optB88-vdW gives rhombohedral CaZnSbH (11-20) in R-3m, rhombohedral (8.6 Å thick film) an ionization energy of 4.3 eV.
PBEsol+D3(BJ) predicts that the (001) surface of LaSbO4 in C2/c (10.2 Å film) has an ionization energy of 5.7 eV.
DFT-PBEsol gives trigonal Sr₂Ag₂PBi (11-20) in P3m1, trigonal (4.6 Å thick film) an ionization energy of 3.3 eV.
HSE12 predicts that monoclinic LiBaGaP₂ (100) in C2/m, monoclinic (10.8 Å thick film) has an ionization energy of 3.8 eV.
TASK gives a 2D sheet of trigonal In₂TeSe in P-3m1, trigonal (number of layers: 1) (remark: doubtful) an ionization energy of 5.7 eV.
DFT-r2SCAN predicts that the (010) surface of Sc4GaN5 in Immm (8.9 Å film) has an ionization energy of 4.0 eV.
vdW-DF2 predicts that monoclinic Tl₄SSe (010) in C2/m, monoclinic (8.7 Å thick film) has an ionization energy of 4.3 eV.
r²SCAN+D3(BJ) predicts that orthorhombic Al₅PAsSb₃ (100) in Imm2, orthorhombic (8.4 Å thick film) has an ionization energy of 5.1 eV.
DFT-r2SCAN gives the (001) surface of CaMgF4 in C2/c (7.8 Å film) an ionization energy of 7.9 eV.
r²SCAN+rVV10 gives the (010) surface of BiIn3Se6 in P21/m (4.1 Å film) an ionization energy of 6.0 eV.
MGGAC gives the (100) surface of CsAgCl2 in P4/nmm (5.0 Å film) an ionization energy of 6.0 eV.
r²SCAN+D4 gives monoclinic CsRbHOCl (010) in Cm, monoclinic (12.9 Å thick film) an ionization energy of 3.8 eV.